As on the Si site at the (114)[1-10] symmetric tilt grain boundary in C11b WSi2, Si-site substitution at the site of greatest compression, GB area per solute 0.82 nm² / r2SCAN meta-GGA (remark: not checked against measurements) / ΔE_seg from a substitutional site in bulk WSi2 (negative = attractive): 0.08 eV